formula	space group	theory	result
monoclinic TaCl3	C2/m	r2SCAN-L	a 6.200 Å; b lattice parameter 9.868 Å; c lattice constant 6.572 Å; β angle 105.97 degrees
Hg3AsS4Cl	P63mc	GGA-PBEsol	volume per atom 23.9 A^3/atom
C14 ScFe2	-	LAK	spin magnetic moment of Sc 0.83 μB; spin magnetic moment of Fe 2.87 μB
orthorhombic Rb2CuCl4	Cmce	rVV10	magnetization M 0.14 μB/atom